r²SCAN predicts that As_O in baddeleyite (zirconium(IV) oxide) (O site surrounded by 3 Zr atoms averaging 2.09 Å away, m_tot(q = +5) = 0 μB, m_tot(q = +4) = 1 μB, q = +4 not in its ground-state configuration) (remark: it has rearranged away from the named sites; one charge is never the lowest (negative U); the host also self-traps holes; such barriers missed their lab check, and real ones can be far lower) has a classical barrier to hole trapping by the defect in charge state +4, from configuration-coordinate curves of 0.00 eV.
DD-r²SCAN predicts that P on O's site in β-Ga2O3 (C2/m) (on the O site with 4 Ga neighbours at a mean 2.01 Å, net spin 1 μB at charge +4 and 0 μB at charge +3) (remark: it has rearranged away from the named sites; one charge is never the lowest (negative U); the same atoms are lower as another defect; an unsure charge correction; one vibration describes it poorly; such barriers missed their lab check, and real ones can be far lower) has an E_b,n (classical, CC diagram, q = +4 before capture) of 0.82 eV and a Marcus barrier for conduction-band electron capture by the +4 charge state of 0.35 eV.
r²SCAN gives the (C_O + Si_Hf) complex in monoclinic hafnium(IV) oxide (at the O site with 3 Hf neighbors (average distance 2.08 Å), spin moment 1 μB in the +3 charge state and 0 μB in the +2 charge state) (remark: it has rearranged away from the named sites; the host also self-traps holes; such barriers missed their lab check, and real ones can be far lower) a classical barrier to hole trapping by the defect in charge state +2, from configuration-coordinate curves of 0.05 eV and a non-radiative hole-capture barrier by Marcus theory, starting from charge state +2 of 0.06 eV.
HSE predicts that Si on C's site next to a vacancy of C in 4H-SiC (P63mc) (on the quasi-cubic site of C and the quasi-cubic site of C, net spin 1 μB at charge -1 and 0 μB at charge -2) (remark: the same atoms are lower as another defect; it has rearranged away from the named sites; the carrier changes its orbital on the way; one vibration describes it poorly; such barriers missed their lab check, and real ones can be far lower) has an E_b,n (classical, CC diagram, q = -1 before capture) of 0.25 eV, a Marcus barrier for conduction-band electron capture by the -1 charge state of 0.06 eV and a non-radiative hole-capture barrier by Marcus theory, starting from charge state -2 of 1.91 eV.